Computed values

- F<sub>8</sub>Li<sub>6</sub>Mg (space group Fm-3m): PBEsol+D3 (remark: doubtful) hole mass (harmonic mean over directions) 3.422 m_e
- AlGdHg (space group P6<sub>3</sub>/mmc): PBE largest spin moment on one atom 6.879 μB
- Br<sub>2</sub>MoN<sub>2</sub>Te (space group P-6m2): PBE volume 18.7 Å³/atom
- Ge<sub>2</sub>Ni<sub>2</sub>Sr (space group I4/mmm), at the lattice parameters of LaNi<sub>2</sub>Ge<sub>2</sub>: PBEsol resistivity times mean free path, ρλ (along c) 11.20 10⁻¹⁶ Ω m²